First-principles data

Calculations on a 2D sheet of Sn₂GeSe₆ (strained +6% along both in-plane axes) with TPSS yield an electron affinity of 5.65 eV. Calculations on a 2D sheet of ZrPtSe₂Te₂ (strained -1.5% along both in-plane axes) with PBEsol (remark: doubtful) yield a work function of 4.54 eV. With PBEsol, we obtain for Al₂B₃N₅ (#5) (biaxially strained by +3% in the (001) plane) a calculated minimum direct band gap of 3.766 eV. With PBEsol, we obtain for La₂ScAlO₆ (#87) (+2% [100] uniaxial strain) a cell volume per atom of 12.0 A^3/atom. Experiment gives InN (P63mc) a band gap of 0.7 eV (approximate). With r2SCANh, we obtain for wurtzite indium(III) nitride a calculated minimum direct band gap of 0.676 eV. With PBE+D3(BJ), we obtain for AuAg₂Sn₃ (#42) (-2% [100] uniaxial strain) a cell volume per atom of 21.6 A^3/atom. With r²SCAN, we obtain for Ba₂ZrTiO₆ (#25) (remark: doubtful) a directionally averaged hole effective mass (harmonic mean) of 1.335 m_0. With LDA, we obtain for MgZn5O6 (Cm) a cell volume per atom of 11.6 A^3/atom.